Relaxed structures from a DFT study of the gas-phase protolysis WH2Cp2 + H2O2 → WH(OOH)Cp2 + H2

They can include metastable forms and fragments. Learned potentials proposed many of the starting structures.

A free molecule (10 C, 12 H, 2 O and 1 W atoms, singlet), relaxed in ωB97X-D3(BJ):
25
pbc="F F F"
W -0.257 -0.099 -0.03
C 0.069 -1.073 2.116
H 0.201 -2.151 2.187
C 1.105 -0.152 1.827
H 2.168 -0.377 1.787
C 0.478 1.141 1.683
H 1.003 2.083 1.556
C -0.939 0.986 1.83
H -1.689 1.774 1.838
C -1.174 -0.407 2.099
H -2.145 -0.871 2.253
C -0.975 0.385 -2.202
H -1.92 0.019 -2.597
C -0.791 1.587 -1.435
H -1.551 2.336 -1.228
C 0.604 1.659 -1.117
H 1.098 2.487 -0.616
C 1.265 0.493 -1.655
H 2.325 0.254 -1.603
C 0.276 -0.249 -2.345
H 0.434 -1.233 -2.782
H -1.877 -0.562 -0.189
O -0.128 -2.081 -0.39
O 1.267 -2.503 -0.404
H 1.153 -3.447 -0.583

The reactants' complex (10 C, 14 H, 2 O and 1 W atoms, singlet), relaxed in ωB97X-D3(BJ):
27
pbc="F F F"
W 0.286 0.377 0.242
C 0.672 1.853 -1.53
H 0.58 2.933 -1.432
C -0.359 0.971 -1.929
H -1.38 1.249 -2.184
C 0.139 -0.367 -1.902
H -0.409 -1.254 -2.215
C 1.515 -0.288 -1.494
H 2.206 -1.126 -1.434
C 1.845 1.09 -1.244
H 2.817 1.491 -0.968
C 1.311 -1.278 1.319
H 2.025 -1.94 0.834
C 1.633 -0.061 2.016
H 2.622 0.37 2.158
C 0.417 0.428 2.58
H 0.31 1.341 3.161
C -0.634 -0.45 2.225
H -1.682 -0.321 2.49
C -0.104 -1.515 1.433
H -0.653 -2.384 1.074
H 0.168 1.98 0.793
H -1.393 0.696 0.236
O -2.695 -1.524 -0.629
H -1.993 -0.893 -0.343
O -3.203 -0.867 -1.792
H -4.042 -0.512 -1.463
